Calculated properties

CH3CH(CH2)CH3 transfer from adsorbed Al(CH3CH(CH2)CH3)(Cp) to the Al/Co-terminated CoAl(110) surface leaving adsorbed Al(Cp) by harmonic transition-state theory on RPBE//rev-vdW-DF2 (remark: a much lower path may exist) → log10 of the reverse rate constant in s⁻¹ at 300 °C, per site at unit coverages 0.5
reaction Ru(acac)* → Ru* + acac* on Ru(10-11), acac: acetylacetonate by harmonic transition-state theory on RPBE//rev-vdW-DF2 (remark: the barrier may be too low, as DFT didn't follow the whole path) → log10 of the reverse rate constant in s⁻¹ at 300 °C, per site at unit coverages 4.8
SiH3OC(CH3)(CHC(CH3)(O))* → SiH2OC(CH3)(CHC(CH3)(O))* + H* on Mo(321) by harmonic transition-state theory on rev-vdW-DF2 (remark: this method missed its lab check on barriers; it probably has a faster way to split) → log10 of the reverse rate constant in s⁻¹ at 300 °C, per site at unit coverages -0.4, log10 of the reactive sticking coefficient at 300 °C 0.0
surface reaction BH3* → BH2* + H* over Rh(111) in the presence of 1.3 adsorbed acac groups per nm², 1.57 nm² cell, acac: acetylacetonate by harmonic transition-state theory on r2SCAN+rVV10//rev-vdW-DF2 (remark: the same calculation in rev-vdW-DF2 missed its lab check on clean surfaces' barriers; a bond is so stretched that an adsorbate may be little more than its pieces; the slab's lower magnetic state isn't used) → log10 of the reverse rate constant in s⁻¹ at 300 °C, per site at unit coverages 10.9
reaction Cu(cyclo[CH2CH2CHCHCH2CHCHCH])(hfac)* → Cu(hfac)* + cyclo[CH2CH2CHCHCH2CHCHCH]* on Al-terminated θ-CuAl2(001), hfac: hexafluoroacetylacetonate by harmonic transition-state theory on rev-vdW-DF2 (remark: this method missed its lab check on barriers; the saddle has no imaginary mode on a rigid slab; further bonds break past the saddle) → log10 of the reverse rate constant in s⁻¹ at 300 °C, per site at unit coverages -3.9
SiH3OC(CH3)(CHC(CH3)(O))* → SiH2OC(CH3)(CHC(CH3)(O))* + H* on Cu(111) by harmonic transition-state theory on optB88-vdW//rev-vdW-DF2 (remark: the same calculation in rev-vdW-DF2 missed its lab check on barriers; it probably has a faster way to split) → log10 of the reverse rate constant in s⁻¹ at 300 °C, per site at unit coverages 7.2, log10 of the reactive sticking coefficient at 300 °C 0.0
Mo(NH3)(CO)3* → Mo(CO)3* + NH3* on the Mo/N-terminated β-Mo2N(001) surface by harmonic transition-state theory on RPBE//rev-vdW-DF2 (remark: the program warned about an electronic state) → log10 of the reverse rate constant in s⁻¹ at 300 °C, per site at unit coverages 10.2
Cl transfer from TiCpCl3* to AlI3* giving TiCpCl2* and AlClI3* on Al-terminated γ-TiAl(110) by harmonic transition-state theory on rev-vdW-DF2 (remark: this method missed its lab check on barriers; a bond is so stretched that an adsorbate may be little more than its pieces; the surface itself rearranges; the program warned about an electronic state; close to its periodic image, so may depend on the cell's size; only an estimate, as no saddle converged; a reactant or product has no intact minimum; further bonds break past the saddle) → log10 of the reverse rate constant in s⁻¹ at 300 °C, per site at unit coverages 7.5
ring opening of adsorbed cyclo[CCHCHCHCH] to adsorbed CHCHCHCHC on the Si-terminated (011) surface of PtSi (lattice parameters b < a < c) by harmonic transition-state theory on RPBE//rev-vdW-DF2 (remark: the surface itself rearranges) → base-10 logarithm of the reverse reaction rate constant in s⁻¹ at 300 °C -0.2
surface reaction Al(CH3CH(CH2)CH3)2Cl(ads) → Al(CH3CH(CH2)CH3)Cl(ads) + CH3CH(CH2)CH3(ads) on Al3Ta(110) with Al termination by harmonic transition-state theory on RPBE//rev-vdW-DF2 → log10 of the reverse rate constant in s⁻¹ at 300 °C, per site at unit coverages 9.5, log10 of the reactive sticking coefficient at 300 °C -5.1
SiH3* dissociation to SiH2* and H* on NiSi(010) with mixed Ni/Si termination (indexed with b < a < c) by harmonic transition-state theory on r2SCAN+rVV10//rev-vdW-DF2 (remark: the same calculation in rev-vdW-DF2 missed its lab check on barriers) → log10 of the reverse rate constant in s⁻¹ at 300 °C, per site at unit coverages 1.6
elementary step *SiI3N(C(CH3)(NCH(CH3)2))(CH(CH3)2) → *SiI2N(C(CH3)(NCH(CH3)2))(CH(CH3)2) + *I on δ-Ni2Si(100) (Ni-terminated, axes b < a < c) by harmonic transition-state theory on r2SCAN+rVV10//rev-vdW-DF2 (remark: the same calculation in rev-vdW-DF2 missed its lab check on barriers; further bonds break past the saddle) → log10 of the reverse rate constant in s⁻¹ at 300 °C, per site at unit coverages -8.3, log10 of the reactive sticking coefficient at 300 °C 0.0
surface reaction NbI* + H* → Nb* + HI* on the Si-terminated NbSi2(10-12) surface by harmonic transition-state theory on r2SCAN+rVV10//rev-vdW-DF2 (remark: the same calculation in rev-vdW-DF2 missed its lab check on barriers; the surface itself rearranges) → log10 of the reverse rate constant in s⁻¹ at 300 °C, per site at unit coverages 9.9
reaction SiF3N(CH3)2(a) → SiF2N(CH3)2(a) + F(a) on RhSi(011) in the MnP structure with Si termination (axes b < a < c) by harmonic transition-state theory on RPBE//rev-vdW-DF2 (remark: the saddle is mainly another motion than the bond's breaking) → log10 of the reverse rate constant in s⁻¹ at 300 °C, per site at unit coverages -1.8, log10 of the reactive sticking coefficient at 300 °C -11.7
the reaction SiHCl3* → SiCl3* + H* on Co/Si-terminated CoSi(100) by harmonic transition-state theory on rev-vdW-DF2 (remark: this method missed its lab check on barriers; it probably has a faster way to split; an earlier saddle may be higher; further bonds break past the saddle) → log10 of the reverse rate constant in s⁻¹ at 300 °C, per site at unit coverages 8.7, log10 of the reactive sticking coefficient at 300 °C 0.0
COOH* → CO* + OH* on the Si-terminated (10-11) surface of hexagonal MoSi2 by harmonic transition-state theory on r2SCAN+rVV10//rev-vdW-DF2 (remark: the same calculation in rev-vdW-DF2 missed its lab check on barriers) → log10 of the reverse rate constant in s⁻¹ at 300 °C, per site at unit coverages -5.3
reaction TiCpCl* → TiCl* + (Cp)* on Si-terminated C54-TiSi2(111) by harmonic transition-state theory on rev-vdW-DF2 (remark: this method missed its lab check on barriers; the surface itself rearranges; the saddle is mainly another motion than the bond's breaking) → log10 of the reverse rate constant in s⁻¹ at 300 °C, per site at unit coverages 8.2
the reaction SiBrI3* → SiBrI2* + I* on Si-terminated TaSi2(10-12) by harmonic transition-state theory on optB88-vdW//rev-vdW-DF2 (remark: the same calculation in rev-vdW-DF2 missed its lab check on barriers; the surface itself rearranges) → log10 of the reverse rate constant in s⁻¹ at 300 °C, per site at unit coverages -2.7
splitting of Co(CH2CHCH)(CO)3* into co-products Co(CO)3* and CH2CHCH* on the (0001) face of cobalt by harmonic transition-state theory on rev-vdW-DF2 (remark: this method missed its lab check on barriers; a ligand is bound by another atom than usual; the saddle is mainly another motion than the bond's breaking) → log10 of the reverse rate constant in s⁻¹ at 300 °C, per site at unit coverages 9.0
HF* + O* → OH* + F* on tetragonal WSi2 (112), Si-terminated surface by harmonic transition-state theory on r2SCAN+rVV10//rev-vdW-DF2 (remark: the same calculation in rev-vdW-DF2 missed its lab check on barriers; the saddle is mainly another motion than the bond's breaking) → log10 of the reverse rate constant in s⁻¹ at 300 °C, per site at unit coverages -4.2
elementary step SiHCl3* + * → SiHCl2* + Cl* on W(110) by harmonic transition-state theory on RPBE//rev-vdW-DF2 (remark: it probably has a faster way to split; the saddle is mainly another motion than the bond's breaking) → log10 of the reverse rate constant in s⁻¹ at 300 °C, per site at unit coverages -12.8, log10 of the reactive sticking coefficient at 300 °C -10.7
the reaction RuHCl3* → RuCl3* + H* on Al-terminated RuAl(100) by harmonic transition-state theory on rev-vdW-DF2 (remark: this method missed its lab check on barriers; a bond is so stretched that an adsorbate may be little more than its pieces) → log10 of the reverse rate constant in s⁻¹ at 300 °C, per site at unit coverages 8.9
the reaction AlClI3* → AlI3* + Cl* on Al/Ir-terminated IrAl(110) by harmonic transition-state theory on RPBE//rev-vdW-DF2 (remark: the path may rise further; the barrier may be far too high, as the path may not begin at the reactant's lowest pose; only an estimate, as no saddle converged) → log10 of the reverse rate constant in s⁻¹ at 300 °C, per site at unit coverages 2.1
surface reaction Al(CH3)3Br* + TiBr3* ⟶ Al(CH3)2Br* + Ti(CH3)Br3* on the Al-terminated Al3Ti(110) slab by harmonic transition-state theory on rev-vdW-DF2 (remark: this method missed its lab check on barriers; an adsorbate has partly split; close to its periodic image, so may depend on the cell's size; the saddle is only one stage's, and another may be higher; DFT didn't follow the whole path) → log10 of the reverse rate constant in s⁻¹ at 300 °C, per site at unit coverages 6.1